Simulation summary

hybrid DFT (HSE06) run on Zn6InGa8 (R-3), neutral Zn vacancy, 30-atom cell finished: mean density of states in a window of roughly ±0.4 eV centred on EF = 0.297 states/eV per atom
DFT (PBEsol) run on monoclinic Ni₁₁AlPt₁₆Hf₄ (Cm, monoclinic) finished: mean density of states in a window of roughly ±0.4 eV centred on EF = 1.054 states/eV per atom, spin polarisation of the electronic states near the Fermi level = -17.07 %, highest spin magnetic moment among all atomic sites = 0.396 μ_B